{"formula": "MgTaB4", "sg": "Immm", "xc": "r²SCAN", "bulk modulus [GPa]": 236}